First-principles data

Task: estimate the LDA result for CaPbTi2O6 [Pmm2] (-2.25% uniaxial strain along [010], other dimensions held) (remark: doubtful: it includes the strain energy of another functional's geometry).
Answer: energy relative to the unstrained cell -2.431 meV/atom

Q: What does GGA-PBEsol give for cubic CdPb3Te4 [No. 221] (+0.8% biaxial strain in the (001) plane)?
A: The energy relative to the unstrained cell is 1.556 meV/atom and the mean in-plane stress, positive in tension is 0.960 GPa.

Q: What does PET-OMat-S (machine-learned potential) give for rhombohedral Sn3SiO8 [No. 148] (-1.5% biaxial strain in the (10-10) plane)?
A: The energy relative to the unstrained cell is 6.414 meV/atom and the mean in-plane stress, positive in tension is -6.734 GPa.

Q: What does GGA-PBEsol give for orthorhombic Pb3ZrTi2O9 [No. 25] (+2% biaxial strain in the (001) plane)?
A: The energy relative to the unstrained cell is 5.915 meV/atom and the mean in-plane stress, positive in tension is 3.721 GPa.

Q: What does GGA-PBE give for monoclinic GaAl2InO6 [No. 8] (+2% biaxial strain in the (001) plane)?
A: The energy relative to the unstrained cell is 5.170 meV/atom and the mean in-plane stress, positive in tension is 4.260 GPa.

Task: estimate the PET-OMat-S (machine-learned potential) result for defect chalcopyrite ZnGa2Se4 (-1% biaxial strain in the (001) plane).
Answer: energy relative to the unstrained cell 0.884 meV/atom and mean in-plane stress, positive in tension -0.568 GPa

Q: What does GGA-PBEsol give for cubic SnSi3C4 [No. 215] (-1.2% uniaxial strain along [111])?
A: The energy relative to the unstrained cell is 2.283 meV/atom and the uniaxial stress, positive in tension is -5.207 GPa.

Q: What does r²SCAN give for monoclinic InCu7O4 [No. 12] (+2.25% biaxial strain in the (001) plane)?
A: The energy relative to the unstrained cell is 1.875 meV/atom and the mean in-plane stress, positive in tension is 0.983 GPa.